First-principles data

Compound & Case & Functional & Remark & Vertical trap level E_T − E_V(a-Al2O3) for charge 0 → -1 [eV] & Relaxation energy after the vertical transition from charge 0 to -1 [eV] & Vertical trap level E_T − E_V(a-Al2O3) for charge -1 → 0 [eV] & Relaxation energy after the vertical transition from charge -1 to 0 [eV] & Configuration-coordinate difference ΔQ between the 0 and -1 charge states [amu^½ Å] \\
\hline
interstitial H near the a-Al2O3/a-SiO2 interface & 0.3 Å into the amorphous SiO2 from interface 2, bonded to 1 O at charge +1, bonded to 1 Al at charge -1 & HSE06 & one site in one model; a metastable level; a lower state of another sort isn't counted; the H stays a proton, with its electrons on the stack's own atoms; its depth differs with its charge; this method missed its lab check; includes rebonding & 5.86 & 3.38 & 0.16 & 2.33 & 10.5 \\